DFT results

a-InGaZnO (In:Ga:Zn = 1:2:1), Ga atom (bonded to 4 O at 1.85 to 1.88 Å), defect-free, quenched sample 2; LAK on r2SCAN geometries (remark: such values missed their lab check; a learned potential made the glass); quadrupole coupling C_Q of ⁷¹Ga: -5.9 MHz
bare TiSi2 (C54) (001), reaction MoO2(acac)2 → MoO(acac)2* + O* (with further changes of bonds; MoO2(acac)2 = bis(acetylacetonato)dioxomolybdenum), 1.57 nm² cell; r2SCAN+rVV10 (remark: other bonds change too; the slab has a lower form); Bader charge of the reacting Mo atom at the transition state: 1.42 e; Bader charge of the reacting O atom at the transition state: -1.44 e
MnI(CO)5 → MnI(CO)4 + CO (gas phase); B2GP-PLYP-D3(BJ)//ωB97X-D3(BJ) (remark: not checked against measurements); bond dissociation energy at 0 K: 1.51 eV
La-Cu-Sn compound LaCuSn [P63/mmc], r2SCAN structure; HSE06 + Boltzmann transport with a constant mean free path (remark: not checked against measurements); transverse orbital magnetoresistance Δρ/ρ (averaged over three axes, with field times mean free path at 100 T nm): 2.8 %; transverse orbital magnetoresistance Δρ/ρ (averaged over three axes, with field times mean free path at 1000 T nm): 92 %; longitudinal orbital magnetoresistance Δρ/ρ (averaged over three axes, with field times mean free path at 100 T nm): 0.45 %; longitudinal orbital magnetoresistance Δρ/ρ (averaged over three axes, with field times mean free path at 1000 T nm): 9.1 %
Si3Ge (P-4m2) doped with antimony to 2.5×10²⁰ cm⁻³ (0.694% of the silicon sites), ordered alloy, periodic array of neutral dopants, site beside 2 Si and 2 Ge, at the undoped r2SCAN lattice, site symmetry mm2, no spin-orbit coupling; LAK on r2SCAN geometries (remark: the same calculation in HSE06 missed its lab check; another form is close in energy, and other methods may prefer it); optical effective mass (undoped host with as many electrons in rigid bands): 0.450 m_e; unscreened plasma energy (undoped host with as many electrons in rigid bands): 0.877 eV
bare Ru(0001), reaction [C4H7O]* + Hf(OtBu)4 → OtBu* + [C4H7O]Hf(OtBu)3* (Hf(OtBu)4 = tetrakis(tert-butoxo)hafnium) at a full inhibitor layer of butanal (bound by butanal → C4H7O* + ½ H2; 3.8 per nm²), 1.57 nm² cell; r2SCAN+rVV10 (remark: not checked against measurements; from a constrained structure, not a true saddle); transition-state energy (relative to the separated reactants): 2.59 eV; activation barrier (from the adsorbed state): 3.70 eV
threefold-coordinated Si with two O and one Si neighbours and an unpaired dangling bond, near the SiO2/Si(111) interface, 1.4 Å into the amorphous SiO2 from interface 1, total charge +1, reaction: Si-H + H on an anion → bare Si + H2; HISS + transition-state theory with a kT/h prefactor (remark: one path at one site in one model; the same calculation in HSE06 missed its lab check); log10 of the zero-point-corrected reverse rate per second (at 125 °C): 5.3; log10 of the zero-point-corrected reverse rate per second (at 400 °C): 8.6
SiClCH3* on Si-terminated Mo3Si(110); rev-vdW-DF2; net Bader charge on the adsorbate: -0.15 e; work function change on adsorption (one adsorbate per 1.35 nm²): -0.23 eV; highest harmonic wavenumber of the adsorbate: 3038 cm-1
O3 adsorbed on bare Cu(100), coverage 0.99 per nm², intact; r2SCAN+rVV10 (remark: at best metastable, as a reacted form is lower in r2SCAN+rVV10); net Bader charge on the adsorbate: -1.19 e; work function change on adsorption: 0.50 eV
bixbyite In2O3 [Ia-3], complex formed by an O self-interstitial and Zr replacing In, charge +1, C1 symmetry, local vibrational mode: the highest of 2, mainly a stretch of O-O; HSE06 at r2SCAN's lattice (remark: its lab check passed, but had no case like this); harmonic wavenumber: 1006 cm-1
amorphous InGaZnO4 with a low mass density of 5.24 g cm⁻³, Ga atom (bonded to 4 O; 2.79 Å from the defect) at interstitial H (charge +1; as a hydroxyl; nearest metals Ga at 2.3 Å, Zn at 2.5 Å, In at 2.6 Å, Ga at 2.8 Å and Zn at 3.4 Å); LAK on r2SCAN geometries (remark: such values missed their lab check; a learned potential made the glass; includes a lasting rearrangement of the glass); quadrupole coupling C_Q of ⁷¹Ga: -13.8 MHz
wurtzite GaN, B replacing Ga; hybrid DFT (HSE06); distance from the B atom to its nearest neighbour, N (charge 0): 1.66 Å; displacement of the B atom from the lattice site (charge 0): 0.01 Å
yttrium- and gadolinium-doped Pca2_1 Hf0.5Zr0.5O2 with the two dopants on 3.12% and 3.12% of the cation sites respectively and 1.56% of the O sites vacant for charge compensation, stress-free, one quasi-random Hf15Zr15YGdO63 cell, uniform polarization reversal with oxygen crossing the cation planes, through Pbcm; r2SCAN+rVV10 (remark: this method missed its lab check; real films switch at far lower fields); intrinsic coercive field from the path's steepest slope (forward): 16.9 MV/cm; intrinsic coercive field from the path's steepest slope (backward): 15.9 MV/cm
a-HfO2 (6.7 OH/nm²), reaction Hf(NEtMe)4 → HfC12H32N4(H)* (in which the surface's O-H bond parts, with what it took from the surface in brackets; Hf(NEtMe)4 = tetrakis(ethylmethylamido)hafnium) at a full inhibitor layer of butylphosphonic acid (bound by BuPO3H2 + OH* → PC4H10O3* + H2O; 3.3 per nm²), 1.19 nm² cell; rev-vdW-DF2//r2SCAN+rVV10 (remark: not checked against measurements; one patch of a glass that a learned potential made); reaction energy (from the separated reactants to the adsorbed products): 0.09 eV
amorphous SiO2 with 4.1 OH per nm², reaction [C4H10O2Si]H* + RuO4 → [C4H10O2Si]ORuO2(OH)* at a full inhibitor layer of butyltrihydroxysilane (bound by Si(nBu)(OH)3 + H* → SiC4H11O2* + H2O; 2.8 per nm²), 1.45 nm² cell, gas at 10 Pa; transition-state theory on optB88-vdW//r2SCAN+rVV10 (remark: not checked against measurements; one patch of a glass that a learned potential made; the product can fall back, so it assumes a further step that takes 1 s; the slab has a lower form; with estimated vibrations); log10 of the net rate per site in s⁻¹, ignoring competing reactions (150 °C): -6.4; log10 of the net rate per site in s⁻¹, ignoring competing reactions (250 °C): -5.9; log10 of the net rate per site in s⁻¹, ignoring competing reactions (350 °C): -6.8
a 4-atom Ag cluster on bare Si(100), with buckled dimers (p(2×2)), unreacted with the surface; r2SCAN+rVV10 (remark: this method missed its lab check; may include a change of the surface itself); energy of the heaped or upright form less the flat-lying form: 0.91 eV
aqueous conversion of [Ga(CH3N5)(OH)2(H2O)3]⁺ (octahedral, singlet, ligand bound by 1 ring N, protonated at ring N) to [Ga(CH2N5)(OH)(H2O)4]⁺ (octahedral, singlet, ligand bound by 1 ring N), balanced by liquid water; ligand, in any protonation state: 5-aminotetrazolate; ωB97M-V/SMD//B3LYP-D4 with no outer waters (remark: not checked against measurements); standard Gibbs energy change at 25 °C: 2.3 kJ/mol
reaction BOCH(CH2N(CH3)2)(CH3)* → dmap* + B* on Ni(111), dmap: 1-dimethylamino-2-propoxide; harmonic transition-state theory on r2SCAN+rVV10//rev-vdW-DF2 (remark: the same calculation in rev-vdW-DF2 missed its lab check on barriers); log10 of the forward rate constant in s⁻¹ (200 °C): -10.1; log10 of the forward rate constant in s⁻¹ (300 °C): -6.1; log10 of the forward rate constant in s⁻¹ (400 °C): -3.3; log10 of the backward rate constant in s⁻¹ (300 °C, per site at unit coverages): 2.7
alpha-Al2O3 [R-3c], Sb on Al's site; hybrid DFT (HSE06) (remark: the host's gap may be too narrow); transition level above valence band (+2/0): 4.18 eV; transition level below conduction band (+2/0): 3.93 eV; transition level above valence band (-2/-4): 7.79 eV; transition level below conduction band (-2/-4): 0.32 eV
Σ85 (13 1 0)[001] symmetric tilt grain boundary in bcc Mo; DFT (PBEsol) (remark: not checked against measurements; may depend on the cell's size); work of separation: 5.99 J/m²
gas-phase dissociative ionization e⁻ + Hf(OiPr)2 → Hf(OiPr)⁺ + OiPr + 2 e⁻; r2SCAN-D4//ωB97X-D3(BJ) (remark: not checked against measurements); thermochemical threshold energy at 0 K: 10.86 eV
3-atom Au nucleus on a W(110) substrate, unreacted with the surface; r2SCAN+rVV10 (remark: this method missed its lab check); energy of the heaped or upright form less the flat-lying form: 1.22 eV
211 MAX phase V2AlC; TASK (remark: not checked against measurements); Fermi surface area summed over both spins: 26.5 Å⁻²; mean Fermi velocity: 4.19 ×10⁵ m/s; density of states at the Fermi level: 0.594 states/(eV atom)
HCO on F-precovered Ir(111) (11.6 F/nm²), 1.03 nm² cell; rev-vdW-DF2 (remark: this method missed its lab check on clean surfaces); formation energy (against CH4(g), H2O(g) and H2(g)): 0.81 eV; change in adsorption energy from the clean surface (positive if weaker): -0.32 eV